[r²SCAN] Si: silicon with 1 B and 1 Sb added, and 4 Si removed, structure 1e22b5: energy from the start = -2.12 eV